Calculated properties

When Co substituting for Cu in Sr2Cu2HfSe5 in C2/m (25% Co) is calculated with r2SCAN+rVV10, the net spin magnetic moment per cell is 2 μ_B and the highest spin moment of any atom is 1.930 μ_B.